{"formula": "clean (111) surface of rhodium", "case": "surface Rh atom (bonded to 9 Rh, and to 2 C and Ru of the adsorbate; 0.3 Å above the adsorbate-free surface's top heavy atom) beside intact adsorbed Ru(EtCp)2, coverage 1.01 × 10¹⁴ cm⁻²", "xc": "PBEsol ΔSCF on r2SCAN+rVV10 geometries", "remark": "its lab check passed, but had no case like this; partly dissociated, with a bond stretched by over 18%", "Rh 3d5/2 XPS peak position on a Fermi-referenced binding-energy scale calibrated with one measured line [eV]": 307.05, "EB(Rh 3d5/2) − EB(substrate Rh 3d5/2) [eV]": -0.17}